compound	space group	case	method	remark	result	observed
NbS$_4$V	P$\bar{6}$m2	-	r2SCAN meta-GGA	-	density of states within about 0.4 eV of the Fermi energy 0.442 states/eV per atom; spin polarization P close to the Fermi level 4.66 %; maximum site-projected spin moment 0.997 μB	-
In2GaAlN4	Pm	Ga_i^0, 32 atoms per supercell, pure elements as reference	PBE+D3(BJ)	doubtful: it includes the strain energy of another functional's geometry	defect formation energy 4.7 eV	-
MgMnMo$_2$N$_4$ (11$\bar{2}$0) surface	P$\bar{3}$m1	5.7 Å thin film	HSE03	-	calculated band gap 0.0 eV	-
CdSb$_2$Sn	P3m1	-	optB88-vdW	-	ΔE$_f$ 0.0 eV/atom	-
FeMn (110) surface	P4/mmm	5.1 Å thin film	MEAM (force field)	-	surface energy per unit area 2.0 J/m²	-
C$_3$Si$_2$Sn	Imm2	-	DFT (PBE)	-	calculated width of the largest electronic gap close to E$_F$ 1.110 eV; calculated energy of the lowest unoccupied state relative to the highest occupied state 1.110 eV	-
Li3BN2	P42/mnm	Ge substituting for B, 1 in 4	r2SCAN meta-GGA	-	lattice parameter a 4.735 Å; lattice parameter c 5.281 Å; mean dopant-site bond length (CN = 2) 1.763 Å; per-atom volume change ΔV/V$_0$ 7.402 %	-
LaY (11$\bar{2}$0) surface	P$\bar{6}$m2	8.9 Å thin film	SevenNet-0 (machine-learned potential)	-	surface energy per unit area 0.5 J/m²	-
CoCuAl	F-43m	(110) surface, 3.9 Å film	DFT (PBE)	-	net magnetic moment μ 0.4 μB per atom	-
CoCu$_2$Ni	I$\bar{4}$m2	-	DFT (PBEsol)	-	net magnetic moment μ 0.5 μB per atom	-
rocksalt lead telluride	Fm$\bar{3}$m	-	r2SCAN meta-GGA	-	lattice parameter a 6.536 Å	a = 6.461 Å (single crystal, undoped)
SnGeTe2	P4/mmm	(110) surface, 15.3 Å film	DFT (PBEsol)	doubtful	work function φ 4.0 eV	-
ordered Ge$_{0.2}$Si$_{0.8}$	Cm	neutral Ge vacancy (site 2 of 2), 30-site supercell	DFT (PBE)	-	calculated energy of the lowest unoccupied state relative to the highest occupied state 0.000 eV	-
AgBrClCu	P3m1	-	DFT (PBEsol)	-	directionally averaged hole effective mass (harmonic mean) 0.485 m_0; Hill shear modulus 6.67 GPa; Hill-averaged Young's modulus 19.04 GPa; elastic stiffness coefficient c$_{11}$ 48.02 GPa; elastic stiffness coefficient c$_{12}$ 35.62 GPa	-
RhCo2Ni	Pmm2	-	PET-OMat-S (machine-learned potential)	-	Hill shear modulus 91.48 GPa; Hill-averaged Young's modulus 229.3 GPa	-
O$_4$RuW	Cmmm	-	DFT (PBE)	-	lowest Γ-point phonon frequency excluding acoustic modes (imaginary reported as negative) 131.4 cm⁻¹	-